monoclinic SnSc2Te4 in C2/m, monoclinic | HSE06 | calculated electronic band gap 0.36 eV
orthorhombic MnCe2LiS5 in Cmc21, orthorhombic | HSE06 | calculated electronic band gap 0.83 eV
tetragonal MgSc2GeC in P4/mmm, tetragonal | HSE06 | calculated electronic band gap 0.00 eV
trigonal AmFr3Sb2O6 in P-3m1, trigonal | HSE06 | calculated electronic band gap 2.90 eV
triclinic C16H20CoO10 in P-1, triclinic | HSE06 | calculated electronic band gap 3.58 eV
Bi3AlMo2O12 in C2/c | r2SCAN | calculated electronic band gap 3.01 eV
monoclinic InNiSe2 in Cc, monoclinic | HSE06 | calculated electronic band gap 0.00 eV
tetragonal NH4CsBr2 in I41/amd, tetragonal | HSE06 | calculated electronic band gap 5.19 eV
orthorhombic LuK3As2 in Ibam, orthorhombic | r²SCAN+rVV10 | calculated electronic band gap 1.25 eV
triclinic C24H23BrO3 in P1, triclinic | HSE06 | calculated electronic band gap 3.63 eV
NaLi2RhCl6 in R3 | HSE06 | calculated electronic band gap 3.47 eV
orthorhombic C3H3AgN2 in Pbca, orthorhombic | HSE06 | calculated electronic band gap 3.84 eV
famatinite-type Cu3AsSe4 | HSE06 | calculated electronic band gap 0.00 eV; vs experiment: band gap = 0.88 eV (298 K)
orthorhombic PtNi2Si in Fmmm, orthorhombic | HSE06 | calculated electronic band gap 0.00 eV
monoclinic C7H7CuINO2 in P21/c, monoclinic | r²SCAN+rVV10 | calculated electronic band gap 1.04 eV
triclinic C12H32CuF2N4O4 in P-1, triclinic | HSE06 | calculated electronic band gap 3.58 eV